DFT results

SOGGA gives MgTa5O12 (magnesium tantalum oxide) (C2) (remark: doubtful: it includes the strain energy of another functional's geometry) a formation energy of -2.58 eV/atom.

r2SCAN+rVV10 predicts that Ti2SSe3 (Pmm2) (remark: doubtful: it includes the strain energy of another functional's geometry) has a formation energy of -1.22 eV/atom.

r2SCAN gives ordered Sn0.0625Ge0.875Si0.0625 (P3m1) a formation energy of 0.03 eV/atom.

PET-OMat-S (machine-learned potential) predicts that NaCrSe2 (R-3m) has a formation energy of -0.81 eV/atom.

LDA predicts that NaBBr4 (Cmcm) has a formation energy of -1.12 eV/atom.

HSE06 predicts that FeAu2Ag6 (C2/m) has a formation energy of 0.00 eV/atom.

SCAN gives Pb2HgTe3 (lead mercury telluride) (Immm) (remark: doubtful: it includes the strain energy of another functional's geometry) a formation energy of -0.22 eV/atom.

LDA predicts that B2PN (Amm2) has a formation energy of -0.34 eV/atom.

PET-OMat-S (machine-learned potential) predicts that SnSi5Ge6 (P3m1) has a formation energy of 0.07 eV/atom.

r2SCAN predicts that YSc2InN (yttrium scandium indium nitride) (P4/mmm) has a formation energy of -1.24 eV/atom.

r2SCAN gives In6GaP7 (indium gallium phosphide) (R3) a formation energy of -0.39 eV/atom.

N12 predicts that CaRhCoP2 (calcium rhodium cobalt phosphide) (I-4m2) (remark: doubtful: it includes the strain energy of another functional's geometry) has a formation energy of -0.97 eV/atom.

PBEsol predicts that Be4FePb intermetallic (F-43m) has a formation energy of 0.24 eV/atom.

LDA predicts that TiPd3Au2 intermetallic (Cmmm) (remark: doubtful: it includes the strain energy of another functional's geometry) has a formation energy of -0.45 eV/atom.

MS2 predicts that K2SnSeTe (P2_1/m) has a formation energy of -0.88 eV/atom.

r2SCAN gives BaSrAg2O8 (barium strontium silver oxide) (P1) a formation energy of -1.08 eV/atom.